Computed values

According to r2SCAN, MgZnO2 (space group #160) (-0.5% biaxial strain in the (0001) plane) has a volume of 11.8 Å³ per atom.

At the r2SCAN level, Al4AsSb3 (space group #38) (at 1 GPa) shows a lattice constant a of 4.262 Å, a lattice constant b of 8.527 Å, a lattice constant c of 12.05 Å, a density of 4.159 g/cm³, a mean distance to the nearest neighbour of 2.563 Å and a shortest distance from Al to its first shell of neighbours of 2.498 Å.

At the r2SCAN level, Ga2AlNP2 (space group #156) (+3% biaxial strain in the (0001) plane) shows a lattice constant a of 3.762 Å, a lattice constant c of 8.787 Å, a density of 3.738 g/cm³, a mean distance to the nearest neighbour of 2.162 Å, a shortest distance from P to its first shell of neighbours of 2.323 Å and a longest distance from P to its first shell of neighbours of 2.342 Å.

According to LDA, BNbO4 (space group #216) (+2% biaxial strain in the (001) plane) has a mean electronic relative permittivity of 2.871, a long-wavelength refractive index (mean over directions) of 1.694 and a birefringence (extraordinary less ordinary index) of -0.036.

At the r2SCAN level, LiCu2AsS4 (space group #121) shows a hole mass (harmonic mean over directions) of 0.484 m_e.

At the r2SCAN level, SrMgPtGe2 (space group #119) shows a phonon-limited resistivity at 300 K of 19.5 μΩ cm.

At the HSE06 level, Sn2GeSi (space group #25) (+1.5% biaxial strain in the (001) plane) shows an energy relative to the unstrained cell of 3.912 meV/atom and a mean in-plane stress, positive in tension of 1.480 GPa.

At the HSE12 level, MoN (space group P63/mmc) (+1.5% uniaxial strain along [0001], other dimensions held) shows a density of states within about 0.2 eV of the Fermi level of 0.251 states/eV per atom, an energy relative to the unstrained cell of 5.452 meV/atom and a uniaxial stress, positive in tension of 11.75 GPa.